Calculated properties

* CuAu-type GaInAs2, Ir substituting for Ga (IrGa), spin magnetic moments of 1 and 2 μB in charge states +1 and 0, respectively: HSE (remark: the spin is unsure; from an extrapolated curve; such barriers missed their lab check, and real ones can be far lower) classical hole-capture energy barrier from the crossing of the configuration-coordinate curves, initial charge 0 0.11 eV
* ZnO, Ag substituting for Zn (AgZn), spin magnetic moments of 1 and 0 μB in charge states 0 and -1, respectively: HSE (remark: from an extrapolated curve; such barriers missed their lab check, and real ones can be far lower) classical hole-capture energy barrier from the crossing of the configuration-coordinate curves, initial charge -1 0.09 eV
* beta-Si3N4 (P63/m), vanadium (V, which isn't a vacancy) on Si's site, net spin 0 μB at charge +1 and 1 μB at charge 0: DD-r2SCAN (remark: such barriers missed their lab check, and real ones can be far lower) classical hole-capture energy barrier from the crossing of the configuration-coordinate curves, initial charge 0 0.18 eV, Marcus barrier for valence-band hole capture by the 0 charge state 0.15 eV
* m-HfO2, complex formed by a vacancy on the O sublattice and Nb substituting for Hf (VO–NbHf), O site surrounded by 3 Hf atoms averaging 2.08 Å away, m_tot(q = -2) = 1 μB, m_tot(q = -3) = 2 μB, q = -2 not in its ground-state configuration: HSE (remark: a lower electronic state was found; the spin is unsure; such barriers missed their lab check, and real ones can be far lower) classical thermal barrier for electron capture from the 1D configuration-coordinate model, starting charge state -2 0.06 eV, electron capture barrier from Marcus theory (initial charge state -2) 0.05 eV
* diamond cubic Si (Fd-3m), interstitial Ge, net spin 0 μB at charge 0 and 1 μB at charge -1: r²SCAN (remark: one charge would lose its carrier to a band; such barriers missed their lab check, and real ones can be far lower) classical thermal barrier for electron capture from the 1D configuration-coordinate model, starting charge state 0 0.05 eV, electron capture barrier from Marcus theory (initial charge state 0) 0.05 eV
* ZnGaInO4 (P2/m), Ir substituting for Ga (IrGa), cation-ordered structure, total magnetic moment 1 μB for q = +3 and 0 μB for q = +2: DD-r2SCAN (remark: such barriers missed their lab check, and real ones can be far lower) classical thermal barrier for electron capture from the 1D configuration-coordinate model, starting charge state +3 1.82 eV, electron capture barrier from Marcus theory (initial charge state +3) 2.12 eV, classical hole-capture energy barrier from the crossing of the configuration-coordinate curves, initial charge +2 0.03 eV, Marcus barrier for valence-band hole capture by the +2 charge state 0.03 eV
* GaN, Sb substituting for N (SbN), spin magnetic moments of 2 and 1 μB in charge states +2 and +1, respectively: HSE (remark: the spin is unsure; from an extrapolated curve; such barriers missed their lab check, and real ones can be far lower) classical thermal barrier for electron capture from the 1D configuration-coordinate model, starting charge state +2 1.98 eV, classical hole-capture energy barrier from the crossing of the configuration-coordinate curves, initial charge +1 0.00 eV
* diamond (C), substitutional Ga dopant (GaC), spin magnetic moments of 1 and 0 μB in charge states 0 and -1, respectively: r²SCAN (remark: the carrier changes its orbital on the way; from an extrapolated curve; such barriers missed their lab check, and real ones can be far lower) classical hole-capture energy barrier from the crossing of the configuration-coordinate curves, initial charge -1 1.54 eV
* wurtzite AlN (P63mc), Y on Al's site next to a vacancy of Al, net spin 1 μB at charge -2 and 0 μB at charge -3, in a metastable form at charge -3: r²SCAN (remark: such barriers missed their lab check, and real ones can be far lower) classical thermal barrier for electron capture from the 1D configuration-coordinate model, starting charge state -2 1.45 eV, electron capture barrier from Marcus theory (initial charge state -2) 0.80 eV, Marcus barrier for valence-band hole capture by the -3 charge state 0.75 eV
* beta-Ga2O3 (C2/m), C on O's site, on the O site with 3 Ga neighbours at a mean 1.87 Å, net spin 1 μB at charge +1 and 0 μB at charge 0: HSE (remark: one charge is never the lowest (negative U); such barriers missed their lab check, and real ones can be far lower) classical thermal barrier for electron capture from the 1D configuration-coordinate model, starting charge state +1 0.11 eV, electron capture barrier from Marcus theory (initial charge state +1) 0.16 eV
* Ge, complex formed by an interstitial H atom and a vacancy (H_i–V_Ge), spin magnetic moments of 1 and 0 μB in charge states 0 and -1, respectively: DD-r2SCAN (remark: the spin is unsure; a lower electronic state was found; from an extrapolated curve; such barriers missed their lab check, and real ones can be far lower) classical thermal barrier for electron capture from the 1D configuration-coordinate model, starting charge state 0 1.86 eV, classical hole-capture energy barrier from the crossing of the configuration-coordinate curves, initial charge -1 0.09 eV
* 4H-SiC (P63mc), Co on Si's site, on the hexagonal site of Si, net spin 4 μB at charge -1 and 3 μB at charge -2: r²SCAN (remark: the spin is unsure; such barriers missed their lab check, and real ones can be far lower) classical thermal barrier for electron capture from the 1D configuration-coordinate model, starting charge state -1 0.66 eV, electron capture barrier from Marcus theory (initial charge state -1) 0.62 eV, classical hole-capture energy barrier from the crossing of the configuration-coordinate curves, initial charge -2 2.42 eV, Marcus barrier for valence-band hole capture by the -2 charge state 2.34 eV
* monoclinic ZrO2, Os substituting for Zr (OsZr), overall spin moment 0 μB when the defect charge is -2, 1 μB when it is -3, metastable arrangement when it is -2: r²SCAN (remark: a lower electronic state was found; one charge is never the lowest (negative U); such barriers missed their lab check, and real ones can be far lower) classical thermal barrier for electron capture from the 1D configuration-coordinate model, starting charge state -2 0.12 eV, electron capture barrier from Marcus theory (initial charge state -2) 0.12 eV
* c-BAs, vacancy on the B sublattice (VB), spin magnetic moments of 1 and 0 μB in charge states -2 and -3, respectively: HISS (remark: such barriers missed their lab check, and real ones can be far lower) classical thermal barrier for electron capture from the 1D configuration-coordinate model, starting charge state -2 0.14 eV, electron capture barrier from Marcus theory (initial charge state -2) 0.12 eV
* InP, Ga substituting for P (GaP), spin magnetic moments of 1 and 0 μB in charge states -1 and -2, respectively: DD-r2SCAN (remark: such barriers missed their lab check, and real ones can be far lower) classical thermal barrier for electron capture from the 1D configuration-coordinate model, starting charge state -1 0.01 eV, electron capture barrier from Marcus theory (initial charge state -1) 0.01 eV, Marcus barrier for valence-band hole capture by the -2 charge state 0.77 eV
* sapphire (Al2O3), interstitial C atom (C_i), overall spin moment 0 μB when the defect charge is +4, 1 μB when it is +3, metastable arrangement when it is +3: r²SCAN (remark: the same atoms are lower as another defect; an unsure charge correction; one vibration describes it poorly; such barriers missed their lab check, and real ones can be far lower) classical hole-capture energy barrier from the crossing of the configuration-coordinate curves, initial charge +3 0.21 eV
* low quartz (SiO2), Nb substituting for Si (NbSi), spin magnetic moments of 0 and 1 μB in charge states +1 and 0, respectively: HISS (remark: the carrier changes its orbital on the way; from an extrapolated curve; such barriers missed their lab check, and real ones can be far lower) classical thermal barrier for electron capture from the 1D configuration-coordinate model, starting charge state +1 0.84 eV
* ZrHfO4 (Pc), Y substituting for Hf (YHf), overall spin moment 2 μB when the defect charge is +1, 1 μB when it is 0, metastable arrangement when it is 0: HSE (remark: the same atoms are lower as another defect; from an extrapolated curve; such barriers missed their lab check, and real ones can be far lower) classical thermal barrier for electron capture from the 1D configuration-coordinate model, starting charge state +1 2.48 eV
* bixbyite In2O3 (Ia-3), vacancy on the O sublattice (VO), spin magnetic moments of 0 and 1 μB in charge states +2 and +1, respectively: HISS (remark: from an extrapolated curve; such barriers missed their lab check, and real ones can be far lower) classical thermal barrier for electron capture from the 1D configuration-coordinate model, starting charge state +2 0.05 eV, electron capture barrier from Marcus theory (initial charge state +2) 0.06 eV